First-principles data

Ba₂Y₃Se₆ (C2/m); r2SCAN+rVV10; ε″ (interband, 3 eV) 0.54; ε″ (interband, 5 eV) 5.5
Zr₂Mo (Cmcm); r2SCAN; ε″ (interband, 3 eV) 18; ε″ (interband, 5 eV) 11